Ga5AlN5As in Cm, C substituting for N (site 3 of 5), 1 in 15
functional: r2SCAN+D4
density of states within about 0.4 eV of the Fermi level: 0.024 states/eV per atom

BaCu2GaS4 in I-42m, No. 121, neutral gallium-on-sulfur antisite defect (Ga_S), 32-atom cell
functional: optB88-vdW
density of states within about 0.4 eV of the Fermi level: 0.304 states/eV per atom

AgSc4Zn in P4/mmm, No. 123
functional: GGA-PBEsol
density of states within about 0.4 eV of the Fermi level: 1.369 states/eV per atom

Cu4GeP3Sr2 in P-4m2, No. 115, neutral germanium self-interstitial (Ge_i), 40-atom cell
functional: HSE
density of states within about 0.4 eV of the Fermi level: 0.226 states/eV per atom

BaCo2N2 in I4/mcm, No. 140, carbon substituting for nitrogen (C_N), 1 in 12
functional: r²SCAN
density of states within about 0.4 eV of the Fermi level: 0.333 states/eV per atom

Al2CaPt7Sr2 in R-3m, No. 166
functional: r2SCAN+SOC
density of states within about 0.4 eV of the Fermi level: 0.391 states/eV per atom

HfMn4V in F-43m, No. 216, neutral hafnium-on-vanadium antisite defect (Hf_V), 24-atom cell
functional: r²SCAN
remark: doubtful
density of states within about 0.4 eV of the Fermi level: 0.805 states/eV per atom
spin polarisation near the Fermi level: 33.52 %
net spin moment of the cell: 21.13 μB
largest spin moment on one atom: 2.337 μB

La4RuZn2 in C2/m, No. 12, nickel substituting for ruthenium (Ni_Ru), 1 in 4
functional: HSE
density of states within about 0.4 eV of the Fermi level: 0.716 states/eV per atom

Hf6TiC4N3 in R3m, O substituting for N (site 3 of 3), 1 in 12
functional: GGA-PBEsol
remark: doubtful
density of states within about 0.4 eV of the Fermi level: 0.234 states/eV per atom

Cu5Pt5Y2 in Pmmm, No. 47, neutral copper-on-yttrium antisite defect (Cu_Y) (18-fold site), 24-atom cell
functional: r²SCAN
density of states within about 0.4 eV of the Fermi level: 0.422 states/eV per atom

AgCaLaSi3 in Fmmm, No. 69
functional: LDA
density of states within about 0.4 eV of the Fermi level: 0.339 states/eV per atom

Ba2CaGa4MgPt4 in C2/m, No. 12
functional: r²SCAN
density of states within about 0.4 eV of the Fermi level: 0.485 states/eV per atom